Crystal	Symmetry	Method	Remark	Direct absorption edge (α = 1 μm⁻¹) [eV]	Theoretical absorption onset relative to the band gap [eV]	Direct absorption edge (α = 10 μm⁻¹) [eV]	α_dir(589 nm) [per μm]	Photovoltaic efficiency limit of a 0.5 μm film from direct optical transitions [%]
C14H9F3N4O	P-1	r2SCAN+rVV10 shifted to the HSE06 gap	-	3.50	0.14	3.55	0.00	1.2
rubidium lutetium beryllium sulfide RbLuBeS3	Cmcm	r2SCAN shifted to the HSE06 gap	-	3.73	0.12	4.44	0.00	0.4
C8H5NO	P21/c	r2SCAN+rVV10 shifted to the HSE06 gap	-	3.98	0.08	4.28	0.00	0.0
C11H13N5	C2/c	r2SCAN+rVV10 shifted to the HSE06 gap	-	3.63	0.21	3.82	0.00	0.9
sodium lithium silver chloride Na3LiAg4Cl8	R-3m	r2SCAN shifted to the HSE06 gap	-	4.83	0.78	5.90	0.00	0.0
magnesium manganese fluoride MgMnF4	C2/c	r2SCAN+U shifted to the HSE06 gap	-	6.96	1.37	8.79	0.00	0.0
C14H8S4	Cc	r2SCAN+rVV10 shifted to the HSE06 gap	-	2.84	0.01	3.31	0.00	5.9
C8H10N2OS	P-1	r2SCAN+rVV10 shifted to the HSE06 gap	-	4.44	0.09	4.48	0.00	0.0
Sn2(PO4)Cl	Ama2	r2SCAN shifted to the HSE06 gap	-	3.79	0.28	4.15	0.00	0.4
Cs2BaP4O12	I-4	r2SCAN shifted to the HSE06 gap	-	8.22	0.81	8.60	0.00	0.0
Fe(NH3)3F3	P21/c	r2SCAN+U+rVV10 shifted to the HSE06 gap	-	4.66	0.69	5.43	0.00	0.0
radium lanthanum niobium oxide Ra2LaNbO6	C2/m	r2SCAN shifted to the HSE06 gap	-	4.71	0.24	5.34	0.00	0.0
Ho2Te5O13	P-1	r2SCAN+rVV10 shifted to the HSE06 gap	4f levels left out	4.28	0.11	4.47	0.00	0.0
GdB6O9(OH)3	R3c	r2SCAN shifted to the HSE06 gap	-	7.98	0.03	10.18	0.00	0.0
TmSCl	Pmmn	r2SCAN+rVV10 shifted to the HSE06 gap	4f levels left out	4.53	0.63	4.60	0.00	0.0
Cs2CeGe3O9	P63/m	r2SCAN shifted to the HSE06 gap	-	4.50	0.19	4.59	0.00	0.0
In3SeCl7	P3m1	r2SCAN+rVV10 shifted to the HSE06 gap	-	3.77	0.07	4.22	0.00	0.3
Zr2ON2	P1	r2SCAN shifted to the HSE06 gap	-	3.33	0.54	3.90	0.00	2.7
K2Co(HPO3)2·2H2O	C2/m	r2SCAN+U shifted to the HSE06 gap	-	5.77	0.75	7.48	0.00	0.0
Ba6ZnMn2Cl6F12	P-3	r2SCAN+U shifted to the HSE06 gap	-	6.43	1.15	7.08	0.00	0.0
lead platinum neptunium oxide PbPtNpO6	P-31c	r2SCAN shifted to the HSE06 gap	-	2.88	0.17	3.12	0.00	5.8
Na2TlPuF6	R3	r2SCAN shifted to the HSE06 gap	-	4.37	0.57	6.97	0.00	0.1
rhombohedral EuOF	-	r2SCAN shifted to the HSE06 gap	-	3.52	0.21	3.76	0.00	1.1
Tl3AtF2	P21/m	r2SCAN+rVV10 shifted to the HSE06 gap	-	3.08	0.32	3.19	0.00	3.4
Na2Pa2O5Cl2	I4/mmm	r2SCAN shifted to the HSE06 gap with spin–orbit coupling	-	4.78	0.74	5.55	0.00	0.0
lithium protactinium neptunium oxide LiPaNpO6	P-31c	r2SCAN shifted to the HSE06 gap	-	3.65	0.14	4.10	0.00	0.4
barium titanium oxide Ba2Ti7O16	R-3	r2SCAN shifted to the HSE06 gap	-	4.09	0.09	4.26	0.00	0.0
C8H16BrCoN4O5	P21/m	r2SCAN+rVV10 shifted to the HSE06 gap	-	3.55	0.43	4.12	0.00	1.2
NaTm(SO4)2	P21/m	r2SCAN shifted to the HSE06 gap	4f levels left out	8.04	0.18	8.17	0.00	0.0
K3ScSb2O6	P-3m1	r2SCAN shifted to the HSE06 gap	-	4.09	0.41	4.35	0.00	0.0
KYHP3O10	P-1	r2SCAN shifted to the HSE06 gap	-	8.16	0.69	8.67	0.00	0.0
C4H6CuO6	P21/c	r2SCAN+rVV10 shifted to the HSE06 gap	-	4.46	0.20	4.51	0.00	0.0